Calculated properties

Formula	Space group	Functional	Formation energy from the elements [eV atom⁻¹]	lab value
GaZrAsO₆	#149	HSE06	-2.20	-
Li₃Ga₂N₃	#156	HSE06	-0.50	-
Mg₄Ag₁₁Be	#139	r2SCAN	-0.07	-
β-MgMoO4	C2/m	r²SCAN+U	-2.40	formation enthalpy -341.2 kcal/mol, or -2.466 eV/atom (298 K, EMF)
Zr₇Ni₄As₈	#6	r2SCAN	-1.04	-
SrZn₂P₂	#164	LAK	-0.85	-
CuV₄O₁₀	#12	r2SCAN	-2.33	-
BiHf₇Si₇BO₃₂	#111	r²SCAN+rVV10	-3.27	-
Ba4WO7	P21/c	HSE06	-2.69	-
GaAl₂N₃	#36	r2SCAN	-1.30	-
MnRu₂Te	#225	r2SCAN	0.00	-
CrWO₆	#14	HSE06	-1.67	-
Sr₈Ca₇PdO₁₆	#2	r2SCAN	-2.85	-
Ti₄GaGe₃Sb₃Te	#115	r2SCAN	-0.47	-
AgGaCl₄	#112	HSE06	-1.09	-
Co3SiN4	Pmn21	r2SCAN	-0.18	-